DFT results

* ordered W0.25Mo0.75S1.5Te0.5 (P3m1, trigonal), biaxially strained by -1.2% in the (0001) plane: rVV10 total energy per atom referenced to zero strain 4.188 meV/atom, average in-plane stress (σxx + σyy)/2 (tensile > 0) -2.796 GPa
* PtS (platinum(II) sulfide) (P42/m, tetragonal), under uniaxial strain of -4.5% in the [110] direction, other dimensions fixed: PET-MAD-S 1.6 (machine-learned potential) total energy per atom referenced to zero strain 26.51 meV/atom, uniaxial tensile stress (negative in compression) -11.38 GPa